Computed values

Crystal  Symmetry  System  Functional  Remark  Result
gaseous [CuBr]2  -  name: copper monobromide dimer  B2GP-PLYP-D3(BJ)//ωB97X-D3(BJ)  -  VIE 8.99 eV
gas-phase reaction SbMe2(OEt) → SbMe2 + OEt  -  -  PBE0-D3(BJ)  not checked against measurements  bond-breaking enthalpy at 298 K 273.3 kJ/mol; molar reaction entropy Δ_rS_m at 298 K and 1 bar 182 J/(mol K)
glassy InGaZnO4  -  O atom (bonded to 1 In, 2 Ga and 1 Zn; 3.89 Å from the defect) at interstitial H (charge -1; as a hydroxyl; nearest metals Zn at 2.4 Å, Zn at 2.4 Å, Zn at 2.5 Å, In at 2.7 Å and Ga at 2.8 Å)  HSE06 on r2SCAN geometries  such values missed their lab check; a learned potential made the glass; metals trap two of the electrons, and in HSE06 such forms are almost never as stable as charge +1; includes a lasting rearrangement of the glass  ¹⁷O quadrupolar coupling constant C_Q 3.46 MHz
clean Si(100)-p(2×2) asymmetric-dimer surface after addition of 10.2 Cl/nm²  -  one impact of a neutral 25 eV Ar atom, incident along the normal, aimed at a point 0.1 Å from the highest Si atom, on a line that passes 1.85 Å from Cl 1.0 Å above the top and 0.10 Å from Si at the top, slab at 0 K, depths below the host's highest atom, negative above it  r2SCAN molecular dynamics  one trajectory, not a mean  ΔPE at 1.2 fs -0.02 eV; ΔPE at 7.1 fs 0.10 eV; ΔPE at 13.1 fs 1.02 eV; ΔPE at 19.2 fs 4.73 eV; ΔPE at 26.5 fs 12.77 eV; ΔPE at 30.4 fs 15.33 eV
Mn at the Σ3 (111)[1-10] symmetric tilt grain boundary (coherent twin) in fcc Cu  -  substituting for Cu, 6.02 solute atoms per nm²  LDA  the solute's site lies off the boundary plane  magnetic moment of the Mn solute 3.21 μ_B
interstitial Ru in amorphous Nb2O5  -  charge +2, Fermi level at the gap centre, ⟨lowest-energy site⟩ averaged over the simulation cells  r2SCAN  not checked against measurements; a learned potential made the glass; an electronic state is unsure; the glass settled further in some cells  solution energy referenced to bulk Ru -0.11 eV; incorporation energy relative to an isolated Ru atom -6.38 eV
Li2Ga  Cmcm  r2SCAN-relaxed structure, c < a < b  r2SCAN  -  Sharvin conductance per unit area through the (111) plane 0.494 ×10¹⁵ S/m²
wurtzite AlN with Sc on 33.3% of the cation sites  -  (0001) film at -2% biaxial strain, one quasi-random Al32Sc16N48 cell  PBEsol  not checked against measurements  ε_⊥^S (static, E ⊥ c) 9.80; clamped static relative permittivity along the c axis 12.40
clean Si(001)-2×1 with a single P atom immediately beneath the site  -  reaction PH3(g) → PH2* + H* (dissociative adsorption) at the two atoms of one dimer (bare Si and bare Si), in-plane supercell area 2.36 nm²  transition-state theory on RPBE//r2SCAN+rVV10  r2SCAN+rVV10 missed its lab check on barriers; the adsorbed state is at another site  log10 k (s⁻¹) for barrier crossing from the adsorbed state, 400 °C 7.4; log10 k (s⁻¹) for barrier crossing from the adsorbed state, 600 °C 8.5; log10 k (s⁻¹) for barrier crossing from the adsorbed state, 800 °C 9.1; log10 k (s⁻¹) for barrier crossing from the adsorbed state, 1000 °C 9.6
aqueous cleavage of the Ge-O bond of Ge(GeH3)3-OGeH3 (a cluster model of germanium's native oxide) by OH⁻  -  plus 3 explicit H2O, etchant conc. 1 M, proceeding associatively  ωB97M-V/SMD//B3LYP-D4  this method missed its lab check; rough, as its top isn't a saddle  in vacuo electronic energy contribution to the free energy of activation at 25 °C -81.2 kJ/mol; contribution of implicit solvation to the free energy of activation at 25 °C 52.3 kJ/mol; contribution of the zero-point energy change to the free energy of activation at 25 °C 7.4 kJ/mol; thermal correction to ΔH‡ at 25 °C (ZPE not included) -0.1 kJ/mol; entropic contribution (−TΔS‡) to the Gibbs free energy of activation at 25 °C 56.3 kJ/mol
wurtzite AlN with Mg on 16.7% of the cation sites and Zr on 16.7% of the cation sites  -  (0001) film at -1% biaxial strain, one quasi-random Al32Mg8Zr8N48 cell  LDA  not checked against measurements  a lattice parameter 3.194 Å; c-axis lattice constant 5.042 Å
CH2NC(CH3)NC(ads) → CHNC(CH3)NC(ads) + H(ads) on CoSi(100) with mixed Co/Si termination  -  -  r2SCAN+rVV10//rev-vdW-DF2  the same calculation in rev-vdW-DF2 missed its lab check; the slab's lower magnetic state isn't used  activation energy (E_a) relative to the adsorbed reactant state 0.82 eV
cubic GaP  -  V_Ga-H_i pair, charge 0, C3v symmetry, atom: the defect's H, with 1 P as neighbours  r2SCAN  -  ΔZPE (H − D, harmonic approximation) 64 meV
SiCl3CH3* on the Si-terminated hexagonal MoSi2(10-11) surface  -  -  r2SCAN+rVV10//rev-vdW-DF2  the same calculation in rev-vdW-DF2 missed its lab check  chemisorption or physisorption energy (negative if bound) -0.48 eV; ΔE_f [CH4(g)/SiH4(g)/HCl(g)/H2(g) reference] -2.97 eV
BN  F-43m  glide on (111) with slip vector 1/2[1-10], shuffle set  LDA on r2SCAN geometries  not checked against measurements  γ_us (normal relaxation only) 7367 mJ/m²
regular network Al-O bond near the interface of a-InGaZn4O7 with an a-Al2O3 overlayer  -  2.9 Å into the amorphous Al2O3 from interface 1, total charge 0, reaction: Al-O + H2 → Al-H + H-O  RPBE  one path at one site in one model; the reactants have a lower arrangement; not checked against measurements  energy of the initial state with respect to the neutral site plus free H2 1.53 eV
a-InGaZnO (In:Ga:Zn = 5:1:6)  -  Zn atom (bonded to 4 O; 3.01 Å from the defect) at an O vacancy holding one H (charge +1; as H on metal; the missing O was bonded to 2 In and 2 Zn; nearest metals Zn at 1.9 Å, In at 2.0 Å, In at 2.2 Å, Zn at 2.4 Å and Zn at 3.0 Å)  LAK on r2SCAN geometries  such values missed their lab check; a learned potential made the glass  ⁶⁷Zn quadrupolar coupling constant C_Q 14.9 MHz
amorphous Ga-Zn-O with Ga:Zn = 1:1  -  H atom (neighbours Ga at 1.57 Å (which has 3 O), Ga at 2.02 Å (4 O); nearest O at 2.21 and 2.50 Å) at an O vacancy holding one H (charge -1; as H on metal; the missing O was bonded to 3 Ga; nearest metals Ga at 1.8 Å, Ga at 1.9 Å, Ga at 2.3 Å, Zn at 3.1 Å and Zn at 3.2 Å)  r2SCAN  such values missed their lab check, which had only other elements; a learned potential made the glass; metals trap two of the electrons, and in HSE06 such forms are almost never as stable as charge +1  NQCC C_Q for ²H 0.090 MHz; asymmetry parameter η of the electric field gradient tensor 0.12
gaseous Mn(MeCp)(CO)2  -  name: dicarbonyl(methylcyclopentadienyl)manganese  binary-encounter-Bethe (BEB) theory on Hartree-Fock orbitals with an ωB97M-V threshold  not checked against measurements; Hartree-Fock's electronic state may differ from DFT's; a ground state's spin is unsure  rate coefficient for ionization by electron impact (Maxwell–Boltzmann distribution, k_BT_e = 2 eV) 8.5e-16 m³/s; rate coefficient for ionization by electron impact (Maxwell–Boltzmann distribution, k_BT_e = 3 eV) 4.8e-15 m³/s; rate coefficient for ionization by electron impact (Maxwell–Boltzmann distribution, k_BT_e = 5 eV) 2.6e-14 m³/s; rate coefficient for ionization by electron impact (Maxwell–Boltzmann distribution, k_BT_e = 10 eV) 1.3e-13 m³/s
clean W(110)  -  reaction Hf(OtBu)4 → C16H35HfO4* + H* (by C-H scission; Hf(OtBu)4 = tetrakis(tert-butoxo)hafnium) at a full inhibitor layer of pyridine (bound by pyridine → C5H4N* + ½ H2; 4.7 per nm²), lateral cell area 1.48 nm², under 10 Pa of gas  transition-state theory on optB88-vdW//r2SCAN+rVV10  not checked against measurements; assumes that the H is carried off; the inhibitors move aside, over an unknown barrier; with estimated vibrations  log10(net TOF / s⁻¹) at 150 °C, without competing reactions -28.7; log10(net TOF / s⁻¹) at 250 °C, without competing reactions -24.7; log10(net TOF / s⁻¹) at 350 °C, without competing reactions -21.9
gaseous SiHF3⁻  -  doublet, anion of: trifluorosilane  ωB97X-D3(BJ)  the ion is at best metastable  widest F–Si–H angle 106 °
BuOH adsorbed on dried amorphous SiO2, with strained, exposed Si and 1.4 free OH per nm²  -  0.69 intact molecules per nm²  r2SCAN+rVV10  one small patch, and a learned potential made the glass; the surface is metastable, as it has a lower form  total Bader charge summed over the adsorbate atoms, net of nuclear charge 0.03 e; adsorption-induced vacuum level shift -0.89 eV
polar orthorhombic (Pca21) ZrO2 with La on 6.25% of the cation sites, Si on 3.12% of the cation sites and compensating vacancies on 1.56% of the O sites  -  stress-free, one quasi-random Zr29La2SiO63 cell, single domain, axis 1 the long one and 3 along the polarization as counted from fluorite  HSE06  not checked against measurements; the polar phase is strongly distorted  C44 53 GPa; C55 48 GPa; C66 80 GPa
the reaction Ru(acac)2(CO)2* → Ru(acac)2(CO)* + CO* on Ru(0001) precovered with 5.0 H per nm²  -  1.59 nm² cell, acac: acetylacetonate  harmonic transition-state theory on RPBE//rev-vdW-DF2  the search may have missed a lower arrangement of the layer; any barrier to entering the layer is left out; may be too fast, as any rise to the separated fragments isn't counted  log10 of the unblocked reaction probability per gas-surface encounter at 300 °C (no blocking by the layer) -15.5